Calculated properties

compound; symmetry; functional; bulk elastic modulus [GPa]
Li2Ba4TiTcO6F6; I4/mmm, #139; r2SCAN+rVV10; 114
Ti3MnC2; P6_3/mmc, #194; r2SCAN; 124